r2SCAN+rVV10 predicts that one HF molecule in BSG oxide with a 4:15 B-to-Si atomic ratio (simulation cell Si30B8O72) (at one cell's bottleneck, in a ring of 6 Si, 1 B and 7 O atoms, centred 2.13 Å from the nearest atom of the undisturbed glass, closest contact H to O 1.59 Å) (remark: not checked against measurements; the glass is a bond-switching model; one of the path's saddles is unconfirmed, so the barrier may be too low) has a gas permeation barrier, taken as the maximum insertion energy along the easiest path through the glass with respect to the free gas of -0.03 eV, a migration barrier from the lowest-energy site to the highest saddle point on the most favorable path through the glass of 0.56 eV and a ZPVE contribution to the permeation energy barrier of 0.08 eV.
transition-state theory with Eckart tunneling on PBE0-D3(BJ)//ωB97X-D3(BJ) gives the gas-phase protolysis Rh(MeCp)(chd) + HBr → Rh(chd)Br + MeCpH (MeCpH: 1-methylcyclopentadiene, chd: 1,3-cyclohexadiene) (remark: the same calculation in ωB97M-V missed its lab check on rates; a lower saddle may exist) a log10 of the high-pressure-limit rate constant (cm³ molecule⁻¹ s⁻¹) at 100 °C of -21.3, a log10 of the high-pressure-limit rate constant (cm³ molecule⁻¹ s⁻¹) at 200 °C of -19.7, a log10 of the high-pressure-limit rate constant (cm³ molecule⁻¹ s⁻¹) at 300 °C of -18.7 and a log10 of the high-pressure-limit rate constant (cm³ molecule⁻¹ s⁻¹) at 400 °C of -17.9.
LAK with a full core hole on r2SCAN geometries gives an O atom (neighbours Ga at 1.84 Å (which has 4 O), Ga at 1.90 Å (5 O), Ga at 2.05 Å (5 O)) in a-Ga-Zn-O (cation ratio Ga:Zn = 5:1) (defect-free, quenched sample 8, 1 eV broadening, energy scale calibrated to ZnO's measured peak) (remark: not checked against measurements; a learned potential made the glass) a cross section at the 1st of 3 maxima in the O K-edge NEXAFS spectrum of 1.01 Mb, a σ_peak (O K-edge, 2nd of 3 peaks) of 0.80 Mb and an O K-edge absorption cross section at the 3rd of 3 peaks of 0.33 Mb.
r2SCAN + Boltzmann transport predicts that orthorhombic LiRh3 (Imm2) (remark: this method missed its lab check) has a ρ_ph along the a axis at 295 K of 7.51 uOhm cm, a ρ_ph along the b axis at 295 K of 18.5 uOhm cm, an electron-phonon resistivity at 295 K along [001] of 12.0 uOhm cm and a directionally averaged electron-phonon resistivity at 295 K of 11.1 uOhm cm.
harmonic transition-state theory on rev-vdW-DF2 gives the reaction SiH3N(CH3)2* → SiH2N(CH3)2* + H* on Si-terminated IrSi(011) (axes b < a < c) precovered with 3.8 N(CH3)2 per nm² (1.57 nm² cell) (remark: this method missed its lab check on clean surfaces' barriers; the layer rearranges into a higher form than its reference, and a lower one may exist; it may split as it lands; may be too fast, as any rise to the separated fragments isn't counted) a lg(k_fwd/s⁻¹) at 200 °C of 10.1, a lg(k_fwd/s⁻¹) at 300 °C of 10.5 and a lg(k_fwd/s⁻¹) at 400 °C of 10.8.
ωB97X-D3(BJ) gives the oxidative addition Rh(CH2CHCH2)(CO)(g) + N2H4(g) → Rh(CH2CHCH2)(NH2)2(CO)(g) (remark: a species has a lower, rearranged form) a reaction entropy ΔS_r (298 K, 1 bar) of -177.7 J/(mol K) and a ZPE contribution to the enthalpy of reaction of 1.6 kJ/mol.
HSE06 gives the v_Al-Ge_Al associate in wurtzite AlN (charge -1, spin 1/2, about Cs symmetry, nucleus: Al with 4 N at 1.89 to 1.91 Å, 2.79 Å from the atom with the most spin) (remark: the isotropic part lacks core polarization) a smallest-magnitude principal value of the ²⁷Al hyperfine tensor of 2.36 MHz, a principal ²⁷Al hyperfine coupling of second-largest magnitude of 2.36 MHz and a principal ²⁷Al hyperfine coupling of largest magnitude of 3.48 MHz.
r2SCAN-D4/SMD//B3LYP-D4 gives OH⁻-mediated In–As bond scission in the InAs model cluster In(OH)2(H2O)-AsH2 in water (6 further explicit waters, etchant at 1 mol/L, hydrolysis) (remark: this method missed its lab check; the metal has fewer neighbors than in many solids, so may react far more easily than its film; the metal may hold too few waters; ωB97M-V's barriers on metals are below measured ones) an activation free energy at 25 °C (largest rise from the reactants or any earlier minimum) of 98.5 kJ/mol and a log10 of the Eyring rate constant per bond (s⁻¹) at 25 °C and 1 M etchant of -4.5.
PBE0-D3(BJ)//ωB97X-D3(BJ) predicts that the gas-phase ligand exchange SiBr4 + Al(N(CH3)2)3 → SiBr3N(CH3)2 + Al(N(CH3)2)2Br (remark: not checked against measurements) has a ΔH‡(298 K) relative to separated reactants on the singlet surface of 6.6 kJ/mol.
r2SCAN+rVV10 predicts that the etch step Cl2(g) → Cl (on 1 O and 1 Zn) + Cl (on 2 Zn), with the surface's Zn-O formed, and Zn-O parted (Cl2 breaking its Cl-Cl bond) on bare WZ ZnO (10-10) surface (1.34 nm² cell) (remark: so low a frequency is only rough) has a lower limit of the transition-state imaginary vibrational frequency of 28 cm^-1.
r2SCAN on HSE06 geometries predicts that the Ca_Ga-Al_Ga associate in monoclinic Ga2O3 (charge 0, spin 1/2, on the Ga site with 6 O at a mean 2.00 Å and the Ga site with 6 O at a mean 2.00 Å, about C1 symmetry, nucleus: Ga with 4 O at 1.83 to 1.87 Å, 4.19 Å from the atom with the most spin) has an e²qQ/h for ⁶⁹Ga of 14.7 MHz and a spin-up minus spin-down electron count in the atom's Voronoi cell of 0.001 electrons.
r2SCAN+rVV10//rev-vdW-DF2 gives the reaction Si2H6* + Cl* → SiH3SiH2* + HCl* on Ni-terminated δ-Ni2Si(100) (axes b < a < c) precovered with 5.7 Cl per nm² (1.05 nm² cell) (remark: the same calculation in rev-vdW-DF2 missed its lab check on clean surfaces' barriers) a change in transition-state energy from the clean surface, with both energies relative to the gas of 2.21 eV.
r2SCAN+rVV10 predicts that the reaction N2H4 → NH2* + NH2* (dissociative adsorption) on clean platinum (111) surface (1.07 nm² cell) (remark: a structure isn't fully relaxed) has a Bader net atomic charge on the reacting Pt atom, transition state of 0.23 e.
LAK on r2SCAN geometries gives an O atom (bonded to 2 In, 1 Ga and 1 Zn; 3.03 Å from the defect) at interstitial H (charge -1; as H on metal; nearest metals In at 1.8 Å, In at 2.1 Å, Zn at 3.0 Å, In at 3.1 Å and In at 3.4 Å) in amorphous phase of In-Ga-Zn-O with 4:1:1 cation stoichiometry (remark: such values missed their lab check; a learned potential made the glass; usually not the lowest form at this charge) a NQCC C_Q for ¹⁷O of 3.39 MHz.
DD-r2SCAN + one-dimensional multiphonon theory with HSE06 coupling predicts that the F_i-Pt_Si associate in Si-I (net spin 1 μB at charge 0 and 0 μB at charge -1, in a metastable form at charge -1) (remark: from an extrapolated curve; such values missed their lab check badly, and real capture can be far faster) has a direct multiphonon-emission cross section for conduction-band electron capture at 300 K, q = 0 of 1.7e-15 cm².
r2SCAN+rVV10 gives Te-for-S substitution in a suspended 2H Janus MoSSe monolayer a thermodynamically stable charge state with the Fermi level at mid-gap of 0.00 e.
r²SCAN predicts that palladium at the coincidence-lattice interface of iridium (111) with the titanium-terminated (111) face of TiN (one solute atom per 1.02 nm², matched at 16:13 surface cells, rotated by 13.9°, TiN strained by 0.8% and 0.8%) (remark: not checked against measurements; an idealized interface, with no sites tried inside the TiN) has a segregation energy at the most stable site, relative to a substitutional site in bulk Ir (negative = favorable segregation) of -0.25 eV.
HSE06 ΔSCF on r2SCAN geometries predicts that a Ga atom (with a share of the trapped electrons; neighbours O at 1.87, 1.94 and 1.99 Å; nearest metal Ga at 2.57 Å; 1.54 Å from the defect) at an O vacancy (charge 0; the missing O was bonded to 1 In and 2 Ga; nearest metals Ga at 1.4 Å, Ga at 1.5 Å, In at 3.3 Å, In at 3.4 Å and Ga at 3.5 Å) in amorphous phase of In-Ga-Zn-O with 1:2:1 cation stoichiometry (remark: not checked against measurements; a learned potential made the glass; includes a lasting rearrangement of the glass) has a Ga 2p XPS binding energy shift vs. the mean over Ga atoms in the defect-free film of -0.34 eV.
optB88-vdW//rev-vdW-DF2 gives the reaction Mo((CH3)3CN)2(N(CH3)2)2(g) + 12 O2(g) → Mo(s) + 12 CO2(g) + 15 H2(g) + 2 N2(g) (remark: this method missed its lab check, putting depositions too far uphill) an electronic energy of reaction of -41.81 eV, a thermodynamic driving force as ΔG of reaction at 200 °C, each gas at 1 bar of -53.62 eV, a thermodynamic driving force as ΔG of reaction at 300 °C, each gas at 1 bar of -55.52 eV and a thermodynamic driving force as ΔG of reaction at 400 °C, each gas at 1 bar of -57.46 eV.
HISS gives a Ga dangling bond with N_3 back-bonding and an added Cl, near the SiO2-on-GaN(1-100) interface (0.6 Å into the GaN from interface 1) (remark: one site in one model; the site was built around H, so may be tight; a lower structure may be missing; the passivant also bonds to other atoms; its depth differs with its charge; not checked against measurements) an energy gain upon attaching an isolated chlorine atom with the electron chemical potential at the VBM of GaN of 0.86 eV.
r²SCAN gives the H_i-v_As associate in zinc blende AlAs (charge +2, atom: Al with 3 As at 2.39 to 2.40 Å, 2.9 Å from the defect) an Al Bader charge q (ground state) of 1.90 e and an Al Bader charge variation ΔQ with respect to the perfect lattice of -0.09 e.
rev-vdW-DF2 gives CoCp(CO)2 adsorbed on Si-terminated CoSi2(111) precovered with 8.1 Cl per nm² (1.49 nm² cell) (remark: the surface itself rearranges) a Bader net charge Q_ads of 0.20 e, an adsorbate-induced work function change of -0.84 eV and a largest harmonic frequency of the adsorbed species of 3165 cm^-1.
r²SCAN gives the Ga_Si-As_Si associate in low quartz (SiO2) (in its lowest form at each charge) (remark: not checked against measurements) a relaxation volume in charge state 0 of 5.6 Å3, a strain derivative of the formation energy in charge state 0 under tensile biaxial strain in the (001) plane of -17 meV/%, a lowest slope of formation energy vs. tensile strain among defect orientations, uniaxial stress along [100], charge 0 of -22 meV/% and a strain derivative of the defect formation energy for uniaxial stress along [100] (tensile strain positive), charge state 0, maximum over defect orientations of 14 meV/%.
LAK on r2SCAN geometries predicts that an O atom (bonded to 2 Ga and 1 Zn; to 1 In, 2 Ga and 1 Zn without the defect; 3.46 Å from the defect) at interstitial H (charge -1; as a hydroxyl; nearest metals Ga at 2.5 Å, In at 2.6 Å, Zn at 2.6 Å, Zn at 3.0 Å and In at 3.1 Å) in amorphous phase of In-Ga-Zn-O with 3:2:1 cation stoichiometry (remark: such values missed their lab check; a learned potential made the glass; it may ionize in a larger cell; metals trap two of the electrons, and in HSE06 such forms are almost never as stable as charge +1; includes a lasting rearrangement of the glass) has a NQCC C_Q for ¹⁷O of 3.09 MHz.